Simulation summary

dissociation of adsorbed H2O into adsorbed OH and H on Ru(10-15) with 1.8 preadsorbed ethylbenzene molecules per nm², 1.69 nm² cell, PhEt: ethylbenzene by harmonic transition-state theory on rev-vdW-DF2 (remark: this method missed its lab check on clean surfaces' barriers; any barrier to entering the layer is left out) => log10 of the reaction probability per collision from the gas (300 °C, if the layer doesn't block it) -2.0
the reaction Mo(C6H6)2* → Mo(C6H6)* + C6H6* on Mo(110) precovered with 9.1 CO per nm², 1.75 nm² cell by harmonic transition-state theory on rev-vdW-DF2 (remark: this method missed its lab check on clean surfaces' barriers; the barrier may be too high, as the path starts above the reactants' lowest state; the path may rise further; any barrier to entering the layer is left out; only an estimate, as no saddle converged; may be too fast, as any rise to the separated fragments isn't counted) => log10 of the reaction probability per collision from the gas (300 °C, if the layer doesn't block it) 0.0